Compound & Symmetry & System & Functional & Remark & Result \\
\hline
Ir-Ga compound Ir₂Ga₃ & P-3m1, trigonal & - & optB88-vdW & - & density of states within about 0.2 eV of the Fermi level 0.561 states/eV per atom \\
palladium germanide (Pd₃Ge₂) & P-3m1, trigonal & - & HSE06 & - & density of states within about 0.2 eV of the Fermi level 0.412 states/eV per atom \\
yttrium tantalum nitride (YTaN₂) & P6₃/mmc, hexagonal & - & r²SCAN+SOC & - & density of states within about 0.2 eV of the Fermi level 0.025 states/eV per atom \\
Ba1 Se2 Te1 & P4mm, tetragonal & +2% biaxial strain parallel to (001), zero out-of-plane strain & HSE03 & doubtful: the k-mesh, or the interpolation on it, may be too coarse & density of states within about 0.2 eV of the Fermi level 0.209 states/eV per atom \\
α-FeSi₂ & - & +2% strain along [001], no Poisson relaxation & LAK & - & density of states within about 0.2 eV of the Fermi level 0.386 states/eV per atom; mean Fermi velocity 2.608 10⁵ m/s; energy relative to the unstrained cell 7.058 meV/atom; uniaxial stress, positive in tension 9.058 GPa \\
ZrNb2Se4Te2 & P3m1 & - & r²SCAN+rVV10+SOC & - & density of states within about 0.2 eV of the Fermi level 0.604 states/eV per atom \\
copper iridium silicide (Cu₃Ir₄Si₂) & P-3m1, trigonal & - & HISS & - & density of states within about 0.2 eV of the Fermi level 0.316 states/eV per atom \\
C1 La1 Si2 Ti2 & P4/mmm, tetragonal & at the lattice parameters of LaV₂Si₂C & r²SCAN & - & density of states within about 0.2 eV of the Fermi level 0.370 states/eV per atom \\
Nb-Ru-Rh-Al compound NbRu₃RhAl₃ & Amm2, orthorhombic & - & GGA-PBEsol & - & density of states within about 0.2 eV of the Fermi level 0.313 states/eV per atom; shear modulus (Hill average) 117.0 GPa; Young's modulus (Hill average) 300.3 GPa; Poisson's ratio (Hill average) 0.284; longitudinal speed of sound in a polycrystal 6.657 km/s; transverse speed of sound in a polycrystal 3.656 km/s \\
zirconium copper arsenide (Zr₂CuAs₄) & P-4m2, tetragonal & +0.75% (001) biaxial strain & HISS & - & density of states within about 0.2 eV of the Fermi level 0.145 states/eV per atom; energy relative to the unstrained cell 1.352 meV/atom; mean in-plane stress, positive in tension 1.557 GPa \\
aluminum selenide (AlSe) & Fm-3m, cubic & at the lattice parameters of InSe & r²SCAN+SOC & - & density of states within about 0.2 eV of the Fermi level 0.526 states/eV per atom; mean Fermi velocity 7.548 10⁵ m/s \\
Zn5Ag & P4/mmm & - & HISS & - & density of states within about 0.2 eV of the Fermi level 0.218 states/eV per atom \\
Sc-Co-Pd compound Sc₃CoPd₂ & P4/mmm, tetragonal & - & LDA+SOC & - & density of states within about 0.2 eV of the Fermi level 0.693 states/eV per atom; largest spin moment on one atom 0.001 μB \\
Mo-Pt compound MoPt₂ & Immm, orthorhombic & - & BEEF-vdW & - & density of states within about 0.2 eV of the Fermi level 0.676 states/eV per atom; mean Fermi velocity 4.861 10⁵ m/s \\
C1 Ge4 Si1 & P3m1, trigonal & - & LDA & - & density of states within about 0.2 eV of the Fermi level 0.101 states/eV per atom; shear modulus (Hill average) 63.42 GPa; Young's modulus (Hill average) 155.9 GPa; elastic constant C11 175.0 GPa; elastic constant C12 57.04 GPa; elastic constant C13 42.87 GPa \\
Al4 As3 N1 & Amm2, orthorhombic & +3% biaxial strain parallel to (010), zero out-of-plane strain & AM05 & doubtful: the average over energy may be far from the value at the Fermi level itself, and can even change the other way & density of states within about 0.2 eV of the Fermi level 0.119 states/eV per atom \\
As3 Ga3 N1 Sb1 & Pm, monoclinic & - & GGA-PBEsol & - & density of states within about 0.2 eV of the Fermi level 0.152 states/eV per atom; shear modulus (Hill average) 25.49 GPa; Young's modulus (Hill average) 67.12 GPa; Poisson's ratio (Hill average) 0.317; longitudinal speed of sound in a polycrystal 4.067 km/s; transverse speed of sound in a polycrystal 2.106 km/s \\
Mg-Pt-Pd-Ga compound MgPtPdGa & Pmmm, orthorhombic & - & mBEEF & - & density of states within about 0.2 eV of the Fermi level 0.275 states/eV per atom; mean Fermi velocity 8.890 10⁵ m/s \\
Ir-Pd compound IrPd₇ & Fm-3m, cubic & - & MS0 & doubtful & density of states within about 0.2 eV of the Fermi level 1.504 states/eV per atom \\
Mg-Pd-In compound Mg₃Pd₄In₂ & P-3m1, trigonal & at the lattice parameters of Mg₃Pd₄Al₂ & HSE06 & - & density of states within about 0.2 eV of the Fermi level 0.275 states/eV per atom \\
Zr-Ni-Al compound ZrNi₆Al & P4/mmm, tetragonal & -3% (110) biaxial strain & r²SCAN-L & - & density of states within about 0.2 eV of the Fermi level 0.660 states/eV per atom \\
La-Ta-Nb-Co compound La₂TaNb₃Co₄ & C222, orthorhombic & - & SG4 & - & density of states within about 0.2 eV of the Fermi level 0.662 states/eV per atom \\
Co4CuAgAl2 & Cmmm & +4.5% biaxial strain in the (001) plane, other dimensions held & HISS & doubtful: the run may have ended in a false, metastable or unconverged electronic or spin state & density of states within about 0.2 eV of the Fermi level 0.301 states/eV per atom; spin polarisation near the Fermi level -9.71 %; largest spin moment on one atom 1.995 μB; energy relative to the unstrained cell 204.5 meV/atom; mean in-plane stress, positive in tension 8.693 GPa \\
Ca2Cu2SiGe & P-6m2 & - & HISS & doubtful: it relaxed to a cell whose proportions differ from the given one's by over 8% & density of states within about 0.2 eV of the Fermi level 0.577 states/eV per atom \\